DFT results

* N2O adsorbed on Si(100)-(2×1) with one NH2 and one H per dimer, all NH2 on the same side of the row, coverage 0.85 per nm², reacted: split into N2 (unbound) and O (on Si), 1 N-O bond opened: r²SCAN+rVV10 (remark: not checked against measurements; other products may be lower) reactive adsorption energy relative to the gas-phase molecule (negative = exothermic) -4.91 eV
* atomic O adsorbed on α-cristobalite SiO2(101) with 4.9 NH2 per nm², coverage 0.61 per nm², reacted: NOH2 (with NH2 from the surface, on Si): RPBE-D3//r²SCAN+rVV10 (remark: not checked against measurements; the surface is metastable, as it has a lower form; other products may be lower) reactive adsorption energy relative to the gas-phase molecule (negative = exothermic) -3.11 eV